crystal, case, method, remark, H-O distance at the transition state (a bond that the reaction forms) [Å], Si-O distance at the transition state (a bond that the reaction forms) [Å], O-H distance at the transition state (a bond that the reaction breaks) [Å], Si-O distance at the transition state (a bond that the reaction breaks) [Å], lower bound on the transition state's imaginary frequency [cm-1], zero-point correction to the transition-state energy (relative to the separated reactants) [eV]
methylated amorphous SiO2 with 2.8 × 10¹⁴ Si-CH3/cm² and 1.4 × 10¹⁴ OH/cm² (SiOCH model), "reaction OH* + PhCOOH → C7H5O2* + H2O (PhCOOH = benzoic acid), lateral cell area: 1.45 nm²", r2SCAN+rVV10, one patch of a glass that a learned potential made; the slab may have a lower form, 0.98, 1.68, 1.79, 2.38, 135, 0.02